Calculated properties

| crystal | space group | case | method | remark | result |
|---|---|---|---|---|---|
| MoNb₇Al₄ | #139 | - | BEEF-vdW | - | density of states N(E) averaged over approximately E_F ± 0.4 eV 0.807 states/eV per atom |
| AuAgYMg | #139 | - | r²SCAN | - | density of states N(E) averaged over approximately E_F ± 0.4 eV 0.505 states/eV per atom; ω_max(Γ) of the simulation cell 223.9 cm^-1; enthalpy of mixing ΔH_mix from the P4/mmm end members MgYAu₂ and MgYAg₂ -10.82 meV per atom |
| CdZnCa₂Si₂ | #12 | - | optB88-vdW | - | density of states N(E) averaged over approximately E_F ± 0.4 eV 0.254 states/eV per atom |
| TaVIr6Al4 | I4/mmm | - | LDA | - | density of states N(E) averaged over approximately E_F ± 0.4 eV 0.375 states/eV per atom |
| BaPd2Sn2 | P-1 | - | HSE06 | doubtful | density of states N(E) averaged over approximately E_F ± 0.4 eV 0.378 states/eV per atom |
| MgSc₂CSn | #123 | - | HISS | - | density of states N(E) averaged over approximately E_F ± 0.4 eV 0.075 states/eV per atom |
| In₄PN₂Sb | #6 | - | HSE12s | - | density of states N(E) averaged over approximately E_F ± 0.4 eV 0.114 states/eV per atom; enthalpy of mixing ΔH_mix from the Pmm2 end members In₄N₃Sb and In₄P₃Sb 34.97 meV per atom |
| GaW₂C | #8 | - | HSE06 | - | density of states N(E) averaged over approximately E_F ± 0.4 eV 0.432 states/eV per atom |
| Sn₃Si₁₁ | #119 | - | SOGGA | - | density of states N(E) averaged over approximately E_F ± 0.4 eV 0.077 states/eV per atom |
| Sn2PbGeSe8 | P2/m | - | rVV10 | - | density of states N(E) averaged over approximately E_F ± 0.4 eV 0.553 states/eV per atom |
| Rh₉Ta₂Zr | #164 | under uniaxial strain of -2% in the [112̄0] direction | r2SCAN+SOC | - | density of states N(E) averaged over approximately E_F ± 0.4 eV 0.628 states/eV per atom |
| Sc3CoAl3Si2 | P-62m | - | HSE06 | - | density of states N(E) averaged over approximately E_F ± 0.4 eV 0.229 states/eV per atom; Hill shear modulus 94.11 GPa; Hill Young's modulus E_H 222.2 GPa; second-order elastic constant C11 224.5 GPa; second-order elastic constant C12 56.02 GPa; second-order elastic constant C13 65.34 GPa |